Calculated properties

[LDA+SOC] As1 N1 Ru1 (space group Pmn2_1), (100) surface, 8.5 Å slab: work function = 4.70 eV
[DFT-PBEsol] Hf1 Se1 Te1, Te-site I in a sheet, doped with 8.33% iodine (remark: doubtful): work function = 4.51 eV
[DFT-r2SCAN] Ni1 Se1 Te1 (space group P3m1), (11-20) surface, 9.3 Å slab: work function = 4.88 eV
[DFT-r2SCAN] Ba2 Ge4 Ni5 (space group C2/m), (100) surface, 16.2 Å slab: work function = 2.91 eV
[DFT-PBE] C1 Hf3 N2 (space group I4/mmm), (001) surface, 20.7 Å slab: work function = 2.33 eV
[DFT-PBEsol] Nb1 O4 V1 (space group I-4m2), (100) surface, 3.9 Å slab: work function = 4.61 eV
[DFT-PBEsol] FeB-type TiSi, (100) surface, 6.5 Å slab: work function = 3.01 eV
[DFT-PBEsol] Bi3 Sr1 (space group Pm-3m), (111) surface, 8.6 Å slab: work function = 3.66 eV
[PBE+D3(BJ)] LaScTe3 (space group P3m1), sheet, 2 layers (remark: doubtful): work function = 4.14 eV
[RPBE] C1 Hf1, thin (110)-oriented layer, slab thickness of about 10 Å: work function = 3.31 eV
[DFT-PBE] Co1 Ni1 Si2 (space group P2_1), (001) surface, 8.9 Å slab: work function = 4.68 eV
[DFT-PBE] BaPtSb (space group P-6m2), (11-20) surface, 9.1 Å film: work function = 3.46 eV
[DFT (LDA)] S3 Se1 Ta1 W1, ultrathin sheet (remark: doubtful): work function = 5.85 eV
[DFT-PBEsol] NbCo2Al (space group P4/mmm), (110) surface, 5.9 Å film: work function = 4.14 eV
[DFT-PBE] Cu3Au-type Au3Li, (111) surface, 9.2 Å slab: work function = 4.27 eV
[DFT-r2SCAN] Hf1 N6 Ti5 (space group C2/m), (100) surface, 4.5 Å slab: work function = 3.13 eV
[DFT (LDA)] Hf4CN2 (space group I4/mmm), (100) surface, 6.7 Å film: work function = 3.18 eV
[PBE+U] Cu1 O2 Sn1 (space group P4mm), ultrathin sheet, 2L: work function = 5.13 eV
[DFT-PBEsol] Fe1 Mo1 P1 (space group Pnma), (100) surface, 11.7 Å slab (remark: doubtful): work function = 4.85 eV
[DFT-PBE] ZrSnSe3S, sheet: work function = 5.80 eV
[DFT (LDA)] Nb1 Ni1 Si1 (space group F-43m), (110) surface, 3.9 Å slab: work function = 4.60 eV
[DFT-PBE] Al3 Cu2 (space group P-3m1), (10-10) surface, 7.2 Å slab: work function = 4.43 eV
[DFT-PBE] Ge2PBr, Li substituting for Ge (3-fold site) in a sheet, 12.5% Li: work function = 5.66 eV
[DFT-PBE] Hf1 N2 Zr1 (space group P4/mmm), (110) surface, 6.9 Å slab: work function = 2.19 eV